Simulation summary

[HSE12s] LiO2Cl in P4_2/ncm, tetragonal: calculated electronic band gap = 4.81 eV
[HSE06 hybrid DFT] GaAl3N3Sb in P3m1, trigonal: calculated electronic band gap = 0.00 eV
[rev-vdW-DF2] YBiSe in P4/nmm, tetragonal, (100) facet, 10.6 Å thick: calculated electronic band gap = 0.00 eV
[MS-B86bl] YScIr in Pnma, orthorhombic, (010) facet, 12.7 Å thick: calculated electronic band gap = 0.00 eV
[vdW-DF-cx] Pt2Pd3Zn2, film, in (100) orientation,, slab thickness of about 13 Å, indexed in the ordered cell, Pd atoms nearest the surface replaced with Au: calculated electronic band gap = 0.00 eV
[HSE06 hybrid DFT] Co3PtNi3 in P6_3/m, hexagonal, (0001) facet, 4.1 Å thick: calculated electronic band gap = 0.00 eV
[BEEF-vdW] YPd2Ga, (100) film, about 7 Å thick, with In for the outermost Ga: calculated electronic band gap = 0.00 eV
[HISS] ordered In0.6Al0.4As0.2Sb0.8 in C2, monoclinic, (100) facet, 19.8 Å thick: calculated electronic band gap = 1.42 eV
[r2SCAN+SOC] TaTcIrAl in F-43m, cubic, (110) facet, 10.9 Å thick: calculated electronic band gap = 0.00 eV
[GGA-PBEsol] Cd2Hg2SSe3 in P3m1, (11-20) surface, 10.7 Å film: calculated electronic band gap = 0.92 eV
[HSE06 hybrid DFT] SrAgCu, film, in (11-20) orientation,, with a thickness of about 11 Å: calculated electronic band gap = 0.00 eV
[HSE06 hybrid DFT] V5Al3 in I4/mmm, tetragonal, (100) facet, 9.1 Å thick: calculated electronic band gap = 0.00 eV
[DFT-LDA] PdGeS in Pca2_1, orthorhombic (remark: doubtful: the gap is so narrow that the bands may be crossed or inverted): calculated electronic band gap = 0.03 eV
[r2SCAN+rVV10+SOC] FeWO4Cl in P4/nmm, sheet, 1 layer (remark: not the ground state): calculated electronic band gap = 1.96 eV
[evGW0@PBEsol] SbS2 in C2/m, monoclinic: calculated electronic band gap = 1.29 eV
[HSE06 hybrid DFT] SmPt2Ge2 in P4/nmm, tetragonal: calculated electronic band gap = 0.00 eV